Computed values

RPBE//rev-vdW-DF2 predicts that the dissociation of adsorbed CH₃C(CH₂)OH into adsorbed CH₃C(CH)OH and H on Ru(0001) (remark: not checked against measurements) has a reaction energy with each species adsorbed separately of -0.36 eV.